First-principles data

[r2SCAN+rVV10 shifted to the HSE06 gap] RbCrP2SeS6 [C2]: static refractive index n(0) = 2.29, high-frequency relative permittivity = 5.25, real refractive index (589 nm) = 2.42, optical birefringence (λ → ∞) = 0.219, double refraction for 589 nm light = 0.284, V-number = 13
[r2SCAN+rVV10 shifted to the HSE06 gap] monoclinic cesium barium copper chloride Cs₂BaCu₂Cl₆ [C2/m]: static refractive index n(0) = 1.70, high-frequency relative permittivity = 2.88, real refractive index (589 nm) = 1.73, optical birefringence (λ → ∞) = 0.029, double refraction for 589 nm light = 0.029, V-number = 34
[r2SCAN shifted to the HSE06 gap] MgScGaS4 [Pnma]: static refractive index n(0) = 2.35, high-frequency relative permittivity = 5.52, real refractive index (589 nm) = 2.47, optical birefringence (λ → ∞) = 0.094, double refraction for 589 nm light = 0.124, V-number = 14
[r2SCAN+U shifted to the HSE06 gap] triclinic barium zinc cobalt fluoride BaZnCo₂F₈ [P1̄]: static refractive index n(0) = 1.52, high-frequency relative permittivity = 2.32, real refractive index (589 nm) = 1.53, optical birefringence (λ → ∞) = 0.036, double refraction for 589 nm light = 0.038, V-number = 65
[r2SCAN shifted to the HSE06 gap] Y3IrO7 [Cmcm]: static refractive index n(0) = 2.34, high-frequency relative permittivity = 5.46, real refractive index (589 nm) = 2.40, optical birefringence (λ → ∞) = 0.052, double refraction for 589 nm light = 0.406, direct absorption edge (α = 1 μm⁻¹) = 1.74 eV
[r2SCAN+rVV10 shifted to the HSE06 gap] elpasolite cesium lithium lanthanum chloride: static refractive index n(0) = 1.70, high-frequency relative permittivity = 2.90, real refractive index (589 nm) = 1.72, V-number = 45, direct absorption edge (α = 1 μm⁻¹) = 6.41 eV, theoretical offset of the absorption onset above the band gap = 0.08 eV
[r2SCAN shifted to the HSE06 gap] monoclinic FeAsTe [P2₁]: static refractive index n(0) = 4.35, high-frequency relative permittivity = 18.9, real refractive index (589 nm) = 5.02, optical birefringence (λ → ∞) = 0.125, double refraction for 589 nm light = 0.334, direct absorption edge (α = 1 μm⁻¹) = 1.46 eV
[r2SCAN+U shifted to the HSE06 gap] Li2ScTiO4 [Imm2]: static refractive index n(0) = 2.04, high-frequency relative permittivity = 4.15, real refractive index (589 nm) = 2.12, optical birefringence (λ → ∞) = 0.050, double refraction for 589 nm light = 0.084, direct absorption edge (α = 1 μm⁻¹) = 3.20 eV
[r2SCAN+U shifted to the HSE06 gap] orthorhombic lanthanum manganese iron oxide LaMnFeO₅ [Pbam]: static refractive index n(0) = 2.26, high-frequency relative permittivity = 5.13, real refractive index (589 nm) = 2.38, optical birefringence (λ → ∞) = 0.176, double refraction for 589 nm light = 0.223, direct absorption edge (α = 1 μm⁻¹) = 3.19 eV
[r2SCAN shifted to the HSE06 gap + spin-orbit coupling] rhombohedral potassium radium uranium oxide K₄RaU₃O₁₂ [R3̄m]: static refractive index n(0) = 1.90, high-frequency relative permittivity = 3.63, real refractive index (589 nm) = 1.95, optical birefringence (λ → ∞) = 0.023, double refraction for 589 nm light = 0.023, V-number = 26
[r2SCAN+U shifted to the HSE06 gap] trigonal lanthanum cobalt technetium oxide LaCoTcO₆ [P312]: static refractive index n(0) = 2.49, high-frequency relative permittivity = 6.19, real refractive index (589 nm) = 2.60, optical birefringence (λ → ∞) = 0.172, double refraction for 589 nm light = 0.252, direct absorption edge (α = 1 μm⁻¹) = 1.83 eV
[r2SCAN+rVV10 shifted to the HSE06 gap] monoclinic RbTmGeTe₃ [P2₁/m]: static refractive index n(0) = 2.88, high-frequency relative permittivity = 8.29, real refractive index (589 nm) = 3.09, optical birefringence (λ → ∞) = 0.611, double refraction for 589 nm light = 0.465, direct absorption edge (α = 1 μm⁻¹) = 1.38 eV